Calculated properties

CaO₆S₂, Sc at the Ca position in a sheet, 1 in 4 / MS1 (remark: doubtful: it includes the strain energy of another functional's geometry) / energy of substitution 2.15 eV
CuHfS₃Tl (Cmcm), N at the S position (3-fold site), 1 in 18 / PET-OMat-S (machine-learned potential) / energy of substitution 1.51 eV